DFT results

Hf2GaAs3 (P-4m2), Hg substituting for Ga, 1 in 8 by SevenNet-l3i5 (machine-learned potential) => substitution energy E$_{sub}$ 1.27 eV
Mg2AlNb6C3 (Cm) by DFT (PBEsol) (remark: doubtful: it relaxed to a cell whose proportions differ from the given one's by over 8%) => incompressibility 147 GPa
rhombohedral ordered In$_{0.5}$Ga$_{1.5}$NAs (R3m) by hybrid DFT (HSE06) => calculated electronic gap between occupied and empty levels 0.000 eV
tetragonal Mn$_4$Pd$_5$Ag (P4/mmm), Fe-for-Mn substitution (next to 1 Ag, 5 Mn and 8 Pd), 25% Fe substitution by DFT (r2SCAN) (remark: not the ground state) => electronic DOS in a window of about ±0.4 eV centered on the Fermi energy 0.422 states/eV per atom, spin polarization near E$_F$ -41.66 %, total magnetization of the cell 17.55 μ_B, maximum atom-resolved spin moment 4.262 μ_B